Calculated properties

BaRuP (space group No. 129)
functional: MACE-MPA-0 (machine-learned potential)
minimum optical phonon frequency ω_min at the Γ point (imaginary modes negative): 56.36 cm^-1

monoclinic silicon monoarsenide
functional: HSE06+D3(BJ)
minimum optical phonon frequency ω_min at the Γ point (imaginary modes negative): 70.88 cm^-1

Cd₂HgBe₂S₅ (space group No. 160)
functional: PBEsol
minimum optical phonon frequency ω_min at the Γ point (imaginary modes negative): 25.07 cm^-1

alpha-stannous sulfide, -0.75% [010] uniaxial strain
functional: LDA
remark: doubtful: it relaxed to a cell whose proportions differ from the given one's by over 8%
minimum optical phonon frequency ω_min at the Γ point (imaginary modes negative): 39.23 cm^-1

CuZn₃Te₄ (space group No. 215)
functional: r2SCAN
minimum optical phonon frequency ω_min at the Γ point (imaginary modes negative): 59.16 cm^-1

In5Al2P4As3 (space group R3m), +2.4% biaxial strain in the (0001) plane
functional: PBEsol
minimum optical phonon frequency ω_min at the Γ point (imaginary modes negative): 29.36 cm^-1

TaWRe2P4 (space group Fmm2)
functional: PBEsol
minimum optical phonon frequency ω_min at the Γ point (imaginary modes negative): 86.84 cm^-1

B4PAsSb2 (space group Pmm2), at 2 GPa
functional: PET-MAD-S 1.6 (machine-learned potential)
minimum optical phonon frequency ω_min at the Γ point (imaginary modes negative): 113.7 cm^-1

Sn₇Se₅Te₂ (space group No. 166), under +2.25% shear between [112̄0] and [0001]
functional: SevenNet-0 (machine-learned potential)
minimum optical phonon frequency ω_min at the Γ point (imaginary modes negative): -40.98 cm^-1

Ti₂Pd₂GeSi (space group No. 160), (0001)-plane biaxial strain: -1.2%
functional: r2SCAN
minimum optical phonon frequency ω_min at the Γ point (imaginary modes negative): 67.98 cm^-1
relative permittivity εr (electronic contribution, averaged over directions): 19.39
mean long-wavelength refractive index: 4.403

Nb₄Rh (space group No. 87)
functional: HSE06
minimum optical phonon frequency ω_min at the Γ point (imaginary modes negative): 129.7 cm^-1

SrInAs (space group No. 156)
functional: WC
minimum optical phonon frequency ω_min at the Γ point (imaginary modes negative): 104.8 cm^-1

KZn₂BS₃Cl₂ (space group No. 155)
functional: PBEsol
minimum optical phonon frequency ω_min at the Γ point (imaginary modes negative): -38.07 cm^-1
relative permittivity εr (electronic contribution, averaged over directions): 3.966
mean long-wavelength refractive index: 1.991
birefringence Δn (ne − no): -0.285

GaInAs₂ (space group No. 166)
functional: HSE06
minimum optical phonon frequency ω_min at the Γ point (imaginary modes negative): 42.64 cm^-1

ThSe₂Cl₂ (space group No. 12)
functional: r2SCAN+D3(BJ)
minimum optical phonon frequency ω_min at the Γ point (imaginary modes negative): 32.17 cm^-1

rhombohedral elemental antimony, +3% (101̄0) biaxial strain, out-of-plane dimension fixed
functional: PBEsol
minimum optical phonon frequency ω_min at the Γ point (imaginary modes negative): 92.65 cm^-1

Ti2NbSb (space group P4/mmm)
functional: LDA
minimum optical phonon frequency ω_min at the Γ point (imaginary modes negative): 142.4 cm^-1

WMoS₃Se (space group No. 156), +2.4% [0001] uniaxial strain
functional: rev-vdW-DF2
minimum optical phonon frequency ω_min at the Γ point (imaginary modes negative): 23.22 cm^-1

Y₂Cu₂Te (space group No. 187)
functional: PBEsol
minimum optical phonon frequency ω_min at the Γ point (imaginary modes negative): 78.91 cm^-1
e-ph resistivity at room temperature (I ∥ ab): 34.08 micro-ohm cm
e-ph resistivity at room temperature (I ∥ c): 104.9 micro-ohm cm
EPC constant λ: 0.407
conduction-electron mean free path at room temperature: 5.418 nm

Ta₃Nb₃As₃Sb₂P (space group No. 5), at 4 GPa
functional: PBEsol
minimum optical phonon frequency ω_min at the Γ point (imaginary modes negative): 83.37 cm^-1

MgAs2O6 (space group P-31m)
functional: LDA
minimum optical phonon frequency ω_min at the Γ point (imaginary modes negative): 192.0 cm^-1

RaGaO6I (space group P312)
functional: PBEsol
minimum optical phonon frequency ω_min at the Γ point (imaginary modes negative): 77.32 cm^-1
relative permittivity εr (electronic contribution, averaged over directions): 3.522
mean long-wavelength refractive index: 1.877

CuGePS (space group No. 160)
functional: PBEsol
minimum optical phonon frequency ω_min at the Γ point (imaginary modes negative): 71.55 cm^-1
lattice thermal conductivity (κxx + κyy + κzz)/3 at room temperature: 22.72 W/m-K
phonon thermal conductivity perpendicular to the c-axis at room temperature: 23.28 W/m-K
orientation-averaged phonon thermal conductivity at room temperature for isotopically pure material: 23.82 W/m-K

L21 MgNi₂Sb
functional: PBEsol
minimum optical phonon frequency ω_min at the Γ point (imaginary modes negative): 107.1 cm^-1

CoTe₅ (space group No. 10), at 1 GPa
functional: PBEsol
minimum optical phonon frequency ω_min at the Γ point (imaginary modes negative): -60.96 cm^-1

SrCuSeF (space group No. 129), -1% [110] uniaxial strain
functional: PET-OMAD-S (machine-learned potential)
minimum optical phonon frequency ω_min at the Γ point (imaginary modes negative): 50.98 cm^-1

Mg5SeTe4 (space group I-4m2), -3% biaxial strain in the (001) plane
functional: r2SCAN
minimum optical phonon frequency ω_min at the Γ point (imaginary modes negative): 38.47 cm^-1
relative permittivity εr (electronic contribution, averaged over directions): 4.881
mean long-wavelength refractive index: 2.209
birefringence Δn (ne − no): 0.024

half-Heusler HfIrSb (space group F-43m)
functional: PBEsol
minimum optical phonon frequency ω_min at the Γ point (imaginary modes negative): 163.4 cm^-1
birefringence Δn (ne − no): 0.000

AlNbO4 (space group F-43m)
functional: LDA
minimum optical phonon frequency ω_min at the Γ point (imaginary modes negative): 50.94 cm^-1
relative permittivity εr (electronic contribution, averaged over directions): 2.333
mean long-wavelength refractive index: 1.527
birefringence Δn (ne − no): 0.000

Na₂TiF₆ (disodium hexafluorotitanate) (space group No. 162)
functional: r2SCAN
minimum optical phonon frequency ω_min at the Γ point (imaginary modes negative): 51.68 cm^-1
relative permittivity εr (electronic contribution, averaged over directions): 2.162
mean long-wavelength refractive index: 1.470
birefringence Δn (ne − no): 0.009
experiment: Na2TiF6 (P321): refractive index = 1.412 (at 589 nm, least principal value)

monoclinic AgCNS, under +4.5% shear between [010] and [100]
functional: r2SCAN
remark: doubtful: it relaxed to a cell whose proportions differ from the given one's by over 8%
minimum optical phonon frequency ω_min at the Γ point (imaginary modes negative): 22.95 cm^-1
relative permittivity εr (electronic contribution, averaged over directions): 4.408
mean long-wavelength refractive index: 2.099

CsAg₂Cl₃ (space group No. 71)
functional: SevenNet-l3i5 (machine-learned potential)
minimum optical phonon frequency ω_min at the Γ point (imaginary modes negative): 30.28 cm^-1